Calculated properties

Crystal & Symmetry & Case & Method & H adsorption energy at an anion site [eV] \\
\hline
Al2VO5 & Cmcm & (011) surface & r2SCAN+U+rVV10 & -1.04 \\
double perovskite Ba₂MoNiO₆ & No. 225 & (111) surface, on: anion, u: Mo 4 & r2SCAN+U with 4 eV on Mo & -0.81 \\
monoclinic CuMg₂O₈V₂ & No. 14 & (101) surface & r2SCAN+U & -1.61 \\
Mg2Mn3O8 & C2/m & (100) surface & DFT-r2SCAN & -0.25 \\
triclinic MgO₃V & No. 2 & (112) surface & r2SCAN+U & -0.36 \\
manganese aluminate spinel & - & (100) surface & r2SCAN+U & -0.05 \\
zircon-type lutetium orthovanadate & No. 141 & (100) surface, on: anion & DFT-r2SCAN & 0.19 \\
monoclinic Mn₂O₈V₃ & No. 12 & (100) surface & r2SCAN+U & -0.40 \\